Q: What does transition-state theory on rev-vdW-DF2//r2SCAN+rVV10 give for bis(cyclopentadienyl)dihydridomolybdenum adsorbed on amorphous HfO2 with 6.7 OH per nm² (1.19 nm² cell) (remark: not checked against measurements; one patch of a glass that a learned potential made)?
A: The Arrhenius activation energy E_a,des for desorption of the intact molecule, T = 250 °C is 0.99 eV, the log10 of the molecular desorption rate constant in s⁻¹ at 150 °C is 5.7, the log10 of the molecular desorption rate constant in s⁻¹ at 250 °C is 8.0, the log10 of the molecular desorption rate constant in s⁻¹ at 350 °C is 9.5 and the log10 of the molecular desorption rate constant in s⁻¹ at 450 °C is 10.5.

Q: What does transition-state theory on rev-vdW-DF2//r2SCAN+rVV10 give for RuO4 adsorbed on bare Rh(111) (0.99 nm² cell) (remark: this method missed its lab check on desorption; a bond of the adsorbed molecule is much longer than in the gas; its electronic state is in doubt; r2SCAN+rVV10's magnetism here may be an artefact)?
A: The Arrhenius activation energy E_a,des for desorption of the intact molecule, T = 250 °C is 2.72 eV, the log10 of the molecular desorption rate constant in s⁻¹ at 150 °C is -15.3, the log10 of the molecular desorption rate constant in s⁻¹ at 250 °C is -9.1, the log10 of the molecular desorption rate constant in s⁻¹ at 350 °C is -4.9 and the log10 of the molecular desorption rate constant in s⁻¹ at 450 °C is -1.9.

Task: estimate the transition-state theory on rev-vdW-DF2//r2SCAN+rVV10 result for HfCl4 adsorbed on a full inhibitor layer of (dimethylamino)dimethyl(3,3,3-trifluoropropyl)silane (bound by SiMe2(C2H4CF3)(NMe2) → SiC6H13NF3* + CH3*; 1.3 per nm²) on clean W(110) (1.48 nm² cell) (remark: not checked against measurements; the inhibitors move aside, over an unknown barrier; with estimated vibrations).
Answer: Arrhenius activation energy E_a,des for desorption of the intact molecule, T = 250 °C 1.51 eV, log10 of the molecular desorption rate constant in s⁻¹ at 150 °C 0.3, log10 of the molecular desorption rate constant in s⁻¹ at 250 °C 3.8 and log10 of the molecular desorption rate constant in s⁻¹ at 350 °C 6.1

Q: What does transition-state theory on rev-vdW-DF2//r2SCAN+rVV10 give for acetylacetone (enol) adsorbed on bare cubic TaN(100), distorted (1.54 nm² cell) (remark: not checked against measurements; a structure isn't fully relaxed; its electronic state is in doubt; the ideal slab's distortion is peculiar to this cell)?
A: The Arrhenius activation energy E_a,des for desorption of the intact molecule, T = 250 °C is 2.95 eV, the log10 of the molecular desorption rate constant in s⁻¹ at 150 °C is -15.0, the log10 of the molecular desorption rate constant in s⁻¹ at 250 °C is -8.3, the log10 of the molecular desorption rate constant in s⁻¹ at 350 °C is -3.7 and the log10 of the molecular desorption rate constant in s⁻¹ at 450 °C is -0.4.

Q: What does transition-state theory on ωB97M-V//r2SCAN+rVV10 give for dicarbonyl(methylcyclopentadienyl)(nitrosyl)molybdenum adsorbed on a full inhibitor layer of acetic acid (bound by AcOH + OH* → C2H3O2* + H2O; 3.4 per nm²), less one molecule per cell, on amorphous SiO₂ with 4.1 OH per 100 Å² of surface (1.45 nm² cell) (remark: not checked against measurements; one patch of a glass that a learned potential made; the slab has a lower form; with estimated vibrations)?
A: The Arrhenius activation energy E_a,des for desorption of the intact molecule, T = 250 °C is 0.75 eV, the log10 of the molecular desorption rate constant in s⁻¹ at 150 °C is 8.9, the log10 of the molecular desorption rate constant in s⁻¹ at 250 °C is 10.7 and the log10 of the molecular desorption rate constant in s⁻¹ at 350 °C is 11.8.

Task: estimate the transition-state theory on optB88-vdW//r2SCAN+rVV10 result for dimethylbis(methylcyclopentadienyl)hafnium adsorbed on clean Cu(111) (1.48 nm² cell) (remark: not checked against measurements).
Answer: Arrhenius activation energy E_a,des for desorption of the intact molecule, T = 250 °C 0.97 eV, log10 of the molecular desorption rate constant in s⁻¹ at 150 °C 5.4, log10 of the molecular desorption rate constant in s⁻¹ at 250 °C 7.7, log10 of the molecular desorption rate constant in s⁻¹ at 350 °C 9.1 and log10 of the molecular desorption rate constant in s⁻¹ at 450 °C 10.2

Q: What does transition-state theory on r2SCAN+rVV10 give for bis(cyclopentadienyl)dimethylhafnium adsorbed on clean Mo(110) (1.12 nm² cell) (remark: the adsorbed molecule has a nearly broken bond)?
A: The Arrhenius activation energy E_a,des for desorption of the intact molecule, T = 250 °C is 2.29 eV, the log10(ν_des / s⁻¹) for desorption of the intact molecule at 250 °C is 19.7, the log10 of the molecular desorption rate constant in s⁻¹ at 150 °C is -7.6, the log10 of the molecular desorption rate constant in s⁻¹ at 250 °C is -2.4, the log10 of the molecular desorption rate constant in s⁻¹ at 350 °C is 1.2 and the log10 of the molecular desorption rate constant in s⁻¹ at 450 °C is 3.7.

Q: What does transition-state theory on rev-vdW-DF2//r2SCAN+rVV10 give for MoO2Cl2 adsorbed on a full inhibitor layer of 2,2,6,6-tetramethyl-3,5-heptanedione (enol) (bound by Hthd → C11H19O2* + ½ H2; 1.7 per nm²) on clean TiN(100) surface (1.78 nm² cell) (remark: not checked against measurements; it binds more strongly between the inhibitors; its electronic state is in doubt; the adsorbed precursor is ionized, so this holds only at about one per cell; with estimated vibrations)?
A: The Arrhenius activation energy E_a,des for desorption of the intact molecule, T = 400 °C is 0.88 eV, the log10 of the molecular desorption rate constant in s⁻¹ at 250 °C is 7.9, the log10 of the molecular desorption rate constant in s⁻¹ at 400 °C is 9.8 and the log10 of the molecular desorption rate constant in s⁻¹ at 550 °C is 11.0.

Task: estimate the transition-state theory on optB88-vdW//r2SCAN+rVV10 result for MoCl5 adsorbed on a full inhibitor layer of phenol (bound by phenol → C6H5O* + H*; 1.7 per nm²), less one molecule per cell, on amorphous Si₃N₄ surface with 4.3 NH₂ nm⁻² and 4.3 NH nm⁻² (1.16 nm² cell) (remark: not checked against measurements; its electronic state is in doubt; one patch of a glass that a learned potential made; the slab has a lower form; with estimated vibrations).
Answer: Arrhenius activation energy E_a,des for desorption of the intact molecule, T = 400 °C 1.63 eV, log10 of the molecular desorption rate constant in s⁻¹ at 250 °C 3.5, log10 of the molecular desorption rate constant in s⁻¹ at 400 °C 7.0 and log10 of the molecular desorption rate constant in s⁻¹ at 550 °C 9.3

Task: estimate the transition-state theory on rev-vdW-DF2//r2SCAN+rVV10 result for HfCl4 adsorbed on a full inhibitor layer of pyridine (bound by pyridine → C5H4N* + H*; 3.8 per nm²), less one molecule per cell, on bare C54-TiSi₂(001) slab (1.57 nm² cell) (remark: not checked against measurements; the slab has a lower form; with estimated vibrations).
Answer: Arrhenius activation energy E_a,des for desorption of the intact molecule, T = 250 °C 1.75 eV, log10 of the molecular desorption rate constant in s⁻¹ at 150 °C -3.2, log10 of the molecular desorption rate constant in s⁻¹ at 250 °C 0.8 and log10 of the molecular desorption rate constant in s⁻¹ at 350 °C 3.5

Task: estimate the transition-state theory on HSE06-D3(BJ)//r2SCAN+rVV10 result for bis(cyclopentadienyl)nickel adsorbed on Si(100)-2×1:H, with a single H on every dimer atom (1.18 nm² cell) (remark: not checked against measurements).
Answer: Arrhenius activation energy E_a,des for desorption of the intact molecule, T = 250 °C 0.49 eV, log10 of the molecular desorption rate constant in s⁻¹ at 150 °C 10.2, log10 of the molecular desorption rate constant in s⁻¹ at 250 °C 11.3, log10 of the molecular desorption rate constant in s⁻¹ at 350 °C 12.1 and log10 of the molecular desorption rate constant in s⁻¹ at 450 °C 12.6

Q: What does transition-state theory on r2SCAN+rVV10 give for tricarbonyl(2,3-dimethylbutadiene)ruthenium adsorbed on clean, unfunctionalized surface of amorphous Al₂O₃ (1.11 nm² cell) (remark: one patch of a glass that a learned potential made)?
A: The Arrhenius activation energy E_a,des for desorption of the intact molecule, T = 250 °C is 1.14 eV, the log10(ν_des / s⁻¹) for desorption of the intact molecule at 250 °C is 19.4, the log10 of the molecular desorption rate constant in s⁻¹ at 150 °C is 5.8, the log10 of the molecular desorption rate constant in s⁻¹ at 250 °C is 8.4, the log10 of the molecular desorption rate constant in s⁻¹ at 350 °C is 10.2 and the log10 of the molecular desorption rate constant in s⁻¹ at 450 °C is 11.4.

Task: estimate the transition-state theory on r2SCAN+rVV10 result for (cyclopentadienyl)tris(dimethylamido)hafnium adsorbed on a full inhibitor layer of (dimethylamino)dimethyl(octyl)silane (bound by SiMe2(nOct)(NMe2) → SiC12H28N* + ½ H2; 1.9 per nm²), less one molecule per cell, on bare Ru(0001) (1.57 nm² cell) (remark: not checked against measurements; a better pose may have been missed; the inhibitors move aside, over an unknown barrier; the reference layer relaxed to a lower form; with estimated vibrations).
Answer: Arrhenius activation energy E_a,des for desorption of the intact molecule, T = 250 °C 1.33 eV, log10(ν_des / s⁻¹) for desorption of the intact molecule at 250 °C 19.1, log10 of the molecular desorption rate constant in s⁻¹ at 150 °C 3.3, log10 of the molecular desorption rate constant in s⁻¹ at 250 °C 6.3 and log10 of the molecular desorption rate constant in s⁻¹ at 350 °C 8.4

Q: What does transition-state theory on rev-vdW-DF2//r2SCAN+rVV10 give for MoO2Cl2 adsorbed on a full inhibitor layer of (dimethylamino)trimethylsilane (bound by SiMe3(NMe2) → SiC5H14N* + H*; 2.7 per nm²), less one molecule per cell, on bare CoSi₂(111) slab with a Si-Co-Si top trilayer (1.10 nm² cell) (remark: not checked against measurements; with estimated vibrations)?
A: The Arrhenius activation energy E_a,des for desorption of the intact molecule, T = 400 °C is 2.19 eV, the log10 of the molecular desorption rate constant in s⁻¹ at 250 °C is -1.9, the log10 of the molecular desorption rate constant in s⁻¹ at 400 °C is 2.9 and the log10 of the molecular desorption rate constant in s⁻¹ at 550 °C is 5.8.

Q: What does transition-state theory on HSE06-D3(BJ)//r2SCAN+rVV10 give for MoCl5 adsorbed on a full inhibitor layer of butanethiol (bound by BuSH + OH* → C4H9S* + H2O; 5.8 per nm²), less one molecule per cell, on hydroxylated h-La₂O₃(0001) with 10.0 OH nm⁻² (1.20 nm² cell) (remark: not checked against measurements; its electronic state is in doubt; the slab has a lower form; the surface has many forms, and lower ones may exist; with estimated vibrations)?
A: The Arrhenius activation energy E_a,des for desorption of the intact molecule, T = 400 °C is 0.63 eV, the log10 of the molecular desorption rate constant in s⁻¹ at 250 °C is 10.5, the log10 of the molecular desorption rate constant in s⁻¹ at 400 °C is 11.9 and the log10 of the molecular desorption rate constant in s⁻¹ at 550 °C is 12.7.

Task: estimate the transition-state theory on rev-vdW-DF2//r2SCAN+rVV10 result for MoO2Cl2 adsorbed on a full inhibitor layer of aniline (bound by aniline → C6H6N* + ½ H2; 3.4 per nm²), less one molecule per cell, on W-terminated WC(0001), bare (0.88 nm² cell) (remark: not checked against measurements; the layer has a lower form; with estimated vibrations).
Answer: Arrhenius activation energy E_a,des for desorption of the intact molecule, T = 400 °C 4.24 eV, log10 of the molecular desorption rate constant in s⁻¹ at 250 °C -22.5, log10 of the molecular desorption rate constant in s⁻¹ at 400 °C -13.3 and log10 of the molecular desorption rate constant in s⁻¹ at 550 °C -7.6

Task: estimate the transition-state theory on optB88-vdW//r2SCAN+rVV10 result for HfCl4 adsorbed on a full inhibitor layer of pyridine (bound by pyridine → C5H4N* + ½ H2; 4.2 per nm²), less one molecule per cell, on clean Pt(111) (1.67 nm² cell) (remark: not checked against measurements; it binds more strongly between the inhibitors; rates may be too high at low temperature; with estimated vibrations).
Answer: Arrhenius activation energy E_a,des for desorption of the intact molecule, T = 250 °C 0.85 eV, log10 of the molecular desorption rate constant in s⁻¹ at 150 °C 7.0, log10 of the molecular desorption rate constant in s⁻¹ at 250 °C 8.9 and log10 of the molecular desorption rate constant in s⁻¹ at 350 °C 10.3

Q: What does transition-state theory on rev-vdW-DF2//r2SCAN+rVV10 give for bis(ethylcyclopentadienyl)ruthenium adsorbed on a full inhibitor layer of aniline (bound by aniline → C6H6N* + H*; 2.7 per nm²), less one molecule per cell, on clean (010) surface of orthorhombic NiSi (Pnma, b < a and b < c) (1.13 nm² cell) (remark: not checked against measurements; crowded by its periodic images; the slab has a lower form; with estimated vibrations)?
A: The Arrhenius activation energy E_a,des for desorption of the intact molecule, T = 250 °C is 1.04 eV, the log10 of the molecular desorption rate constant in s⁻¹ at 150 °C is 5.8, the log10 of the molecular desorption rate constant in s⁻¹ at 250 °C is 8.2 and the log10 of the molecular desorption rate constant in s⁻¹ at 350 °C is 9.8.